DFT results

Compound	Space group	Case	Method	Remark	Formation energy [eV]
Ru-Pt-Ga compound RuPtGa2	P4/mmm	neutral Ru-on-Ga antisite defect, 32-atom cell, from the pure elements	DFT-r2SCAN	-	2.31
Co2NiAl3	P4/mmm	neutral N interstitial, 24-atom cell, from the pure elements	DFT-PBEsol	-	1.41
WTi2VO8 (tungsten titanium vanadium oxide)	Cmmm	neutral W-on-Ti antisite defect, 24-atom cell, from the pure elements	mBEEF	not the ground state; doubtful: it includes the strain energy of another functional's geometry	4.60
La-Rh-Zn compound La2Rh3Zn	R-3m	neutral Rh-site vacancy, 24-atom cell, from the pure elements	DFT-PBEsol	-	1.89
Sr-Mg-In compound SrMg6In6	C2/m	neutral Mg-site vacancy (site 2 of 3), 26-atom cell, from the pure elements	DFT-PBEsol	doubtful	0.69
TiMo3S6Se2	Pm	neutral Mo-site vacancy (site 3 of 3), 24-atom cell, from the pure elements	r2SCAN+D3(BJ)	doubtful: the cell, or its vacuum, may be too small for this result	6.16
HfTa2Nb2	R-3m	neutral Ta-on-Hf antisite, 35-atom cell, from the pure elements	PET-OMat-S (machine-learned potential)	-	-0.13
TiPd5Si (titanium palladium silicide)	P4/mmm	neutral Pd-on-Si antisite defect, 28-atom cell, from the pure elements	MACE-MPA-0 (machine-learned potential)	-	3.10
Sc-Cu-In compound ScCu9In2	C2/m	neutral Cu-on-In antisite defect, 36-atom cell, from the pure elements	DFT-HSE06	doubtful: it includes the strain energy of another functional's geometry	0.45
Cd2Zn3S2Te3	R3m	neutral Zn interstitial, 30-atom cell, from the pure elements	MS-PBEl	doubtful: it includes the strain energy of another functional's geometry	1.22
Rh-Cu-Al compound RhCu2Al3	P-3m1	neutral Al-on-Rh antisite defect, 36-atom cell, from the pure elements	DFT-HSE06	doubtful: it includes the strain energy of another functional's geometry	3.55
La5Sb3Br	P63/mcm	neutral Br-site vacancy, 36-atom cell, from the pure elements	DFT-HSE06	doubtful: it includes the strain energy of another functional's geometry	3.24
Hg2Zn4STe5	Cm	neutral Hg-on-Zn antisite defect (site 4 of 4), 36-atom cell, from the pure elements	SG4	doubtful: it includes the strain energy of another functional's geometry	0.54
SnSi4	I-4m2	neutral Sn vacancy, 30-atom cell, Sn-rich	MACE-MPA-0 (machine-learned potential)	-	1.79
Mg-Al compound Mg5Al9	R-3m	neutral Mg-on-Al antisite defect (site 1 of 3), 56-atom cell, Mg-rich	DFT-HSE06	doubtful: it includes the strain energy of another functional's geometry	0.29
Pb7SnSe8 (lead tin selenide)	P-1	neutral Se-site vacancy (site 3 of 4), 32-atom cell, from the pure elements	PET-OMAD-S (machine-learned potential)	-	2.16
CaCr2HfO6 (calcium chromium hafnium oxide)	R3	neutral O-site vacancy (4-fold site), 40-atom cell, from the pure elements	r2SCAN+rVV10	doubtful: it includes the strain energy of another functional's geometry	5.51
CaV4O8 (calcium vanadium oxide)	P1	neutral interstitial O, 26-atom cell, from the pure elements	DFT-HSE06	doubtful: it includes the strain energy of another functional's geometry	-0.31
Cu3Zn	C2/m	neutral Cu vacancy (site 1 of 3), 32-atom cell, Zn-rich	DFT-PBEsol	-	0.95
GaAl7N8	Amm2	neutral Ga vacancy, 64-atom cell, from the pure elements	LAK	doubtful: it includes the strain energy of another functional's geometry	6.22
Hf6VSb2 (hafnium vanadium antimonide)	P31m	neutral Hf-site vacancy (14-fold site), 27-atom cell, from the pure elements	r2SCAN+rVV10	-	1.01
La-Cu-Al-Sn compound La2Cu4AlSn3	P-4m2	neutral Cu-site vacancy (site 2 of 3), 30-atom cell, from the pure elements	MACE-MPA-0 (machine-learned potential)	-	0.57
Hf3Co2Ni2Si5 (hafnium cobalt nickel silicide)	Pmm2	neutral Hf-site vacancy (site 2 of 2), 24-atom cell, from the pure elements	DFT-HSE06	doubtful: it includes the strain energy of another functional's geometry	1.83
RhPt	I41/amd	neutral Pt vacancy, 32-atom cell, Pt-rich	DFT-r2SCAN	-	1.38
Ir-Cu-Zn compound Ir2CuZn5	I4/mmm	neutral Cu-on-Zn antisite defect (next to 4 Ir and 8 Zn), 32-atom cell, from the pure elements	TM	doubtful: it includes the strain energy of another functional's geometry	0.03
Cs2AsBr5	I4mm	neutral Br-site vacancy (site 2 of 2), 32-atom cell, from the pure elements	PET-OMat-S (machine-learned potential)	-	1.69
In5AlAs6 (indium aluminum arsenide)	Pm	neutral In-site vacancy (site 4 of 5), 24-atom cell, from the pure elements	DFT-PBEsol	doubtful	3.19
TiWN2 (titanium tungsten nitride)	P3m1	neutral W-site vacancy (site 1 of 2), 32-atom cell, from the pure elements	PET-OMAD-S (machine-learned potential)	-	1.02
In3GaN2As2	Amm2	neutral N-on-As antisite, 32-atom cell, from the pure elements	DFT (LDA)	doubtful: it includes the strain energy of another functional's geometry	0.13
AgSn2InTe4	P2/m	neutral Ag vacancy, 32-atom cell, from the pure elements	DFT-PBEsol	-	0.22
Ir-Zn-Ga compound IrZnGa	P-62m	neutral Ga-site vacancy, 27-atom cell, from the pure elements	DFT-PBEsol	doubtful	2.05
Zr2VCN2	P3m1	neutral N-site vacancy (next to 6 Zr), 24-atom cell, from the pure elements	OFR2	doubtful: it includes the strain energy of another functional's geometry	3.49